Calculated properties

Task: estimate the TASK result for a near-interface interstitial H atom in the pseudomorphic Al0.25Ga0.75N-on-GaN(0001) stack (site in GaN, distance to interface 1 = 2.7 Å, GaN(0001) of Ga polarity next to Al0.25Ga0.75N, q = +1: bound to 1 N, q = -1: bound to 3 Ga) (remark: one site in one model; a metastable level in HSE06; the same calculation in HSE06 missed its lab check).
Answer: transition level above valence band of GaN (0/-1) 1.47 eV

Task: estimate the HSE06 result for oxygen vacancy (V_O) in the vicinity of the Al2O3/GaN(0001) interface (amorphous Al2O3 on GaN(000-1) (N face), interface no. 2, 3.2 Å from the interface into the Al2O3, site with 3 Al nearest neighbours) (remark: one site in one model; the glass itself may hold the carrier; includes a wider rearrangement of the stack; not converged with the cell's size; a lower structure may be missing; this method missed its lab check).
Answer: transition level above valence band of GaN (+2/+1) 2.79 eV, transition level below conduction band of GaN (+2/+1) 0.42 eV, transition level above valence band of amorphous Al2O3 (+2/+1) 3.90 eV and transition level below conduction band of amorphous Al2O3 (+2/+1) 1.54 eV

Q: What does TASK give for nitrogen vacancy (V_N) in the vicinity of the SiO2/GaN(1-100) interface (depth in GaN = 0.6 Å relative to interface 2, first-shell neighbours 3×Ga, 1×Si) (remark: one site in one model; the defect moves or rebonds away from this site; includes a wider rearrangement of the stack; not converged with the cell's size; the same calculation in HSE06 missed its lab check)?
A: The transition level above valence band of GaN (+3/+1) is 1.10 eV.

Q: What does r²SCAN give for a threefold-coordinated Ga atom with one dangling bond and three N neighbours, near the interface between Si3N4 and the polar faces of GaN (0.6 Å deep in GaN, interface 1, Ga-face (0001) GaN/Si3N4) (remark: one site in one model; the same calculation in HSE06 failed its lab check on Si and SiC)?
A: The transition level above valence band of GaN (+1/0) is 1.88 eV.